DFT results

When a 2D form of Ga6Se5S is calculated with PBE+D3(BJ) (remark: doubtful: it includes the strain energy of another functional's geometry), the ΔE_mix vs. isostructural 2D GaSe and 2D GaS is 1.545 meV per atom. When a 2D form of Ga3Se2S is calculated with MACE-MPA-0 (machine-learned potential) (remark: doubtful: the cell and its end members may not have kept one structure), the ΔE_mix vs. isostructural 2D GaSe and 2D GaS is 6.227 meV per atom.